Computed values

Task: estimate the HSE06 hybrid DFT result for orthorhombic Li$_2$MgSeSiTe$_3$ [Pna2$_1$, orthorhombic].
Answer: calculated band gap 2.55 eV

Task: estimate the HSE06 hybrid DFT result for Na6Ca4(O2)(SO4)6 [P1].
Answer: calculated band gap 5.16 eV

Q: What does HSE06+D3 give for HgCdZn(SH)S2Cl [P-1]?
A: The calculated band gap is 2.51 eV.

Q: What does HSE06 hybrid DFT give for NaAg16Hg6TcSi8O32 [C2]?
A: The calculated band gap is 1.51 eV.

Q: What does r2SCAN meta-GGA give for cubic CsK$_7$ [Fm$\bar{3}$m, cubic]?
A: The calculated band gap is 0.00 eV.

Q: What does r2SCAN+U give for Mg3Ge2Nb2O12 [P-1]?
A: The calculated band gap is 3.46 eV.

Q: What does r2SCAN+rVV10 give for tetragonal Nb$_3$Te$_2$ [I4/mmm, tetragonal]?
A: The calculated band gap is 0.00 eV.

Task: estimate the HSE06 hybrid DFT result for monoclinic Be$_2$HgTe$_3$ [Cc, monoclinic].
Answer: calculated band gap 2.12 eV

Q: What does r2SCAN+rVV10 give for monoclinic Co$_4$CuPd$_2$Te$_{12}$ [C2, monoclinic]?
A: The calculated band gap is 0.00 eV.

Q: What does r2SCAN meta-GGA give for cubic Mg$_{24}$O$_{32}$PbZn$_7$ [Pm$\bar{3}$m, cubic]?
A: The calculated band gap is 2.99 eV.

Task: estimate the HSE06 hybrid DFT result for triclinic Au$_7$F$_{48}$PbSb$_7$Tc [P$\bar{1}$, triclinic].
Answer: calculated band gap 2.60 eV

Q: What does HSE06 hybrid DFT give for monoclinic AlCuSTe [Cc, monoclinic]?
A: The calculated band gap is 2.51 eV.

Task: estimate the r2SCAN meta-GGA result for cubic C$_7$Hf$_2$Zr$_6$ [Fm$\bar{3}$m, cubic].
Answer: calculated band gap 0.00 eV

Task: estimate the HSE06 hybrid DFT result for CsThCuPo3 [Pnma].
Answer: calculated band gap 1.27 eV

Q: What does HSE06 hybrid DFT give for monoclinic AlF$_5$Mg [C2/c, monoclinic]?
A: The calculated band gap is 9.38 eV.

Q: What does r2SCAN meta-GGA give for orthorhombic KLaNb$_4$O$_{12}$ [Pmc2$_1$, orthorhombic]?
A: The calculated band gap is 3.26 eV.